DFT results

BLYP gives Nb3CoNi2Si3 (space group P3m1) (remark: doubtful: the average over energy may be far from the value at the Fermi level itself, and can even change the other way) a density of states within about 0.2 eV of the Fermi level of 0.522 states/eV per atom.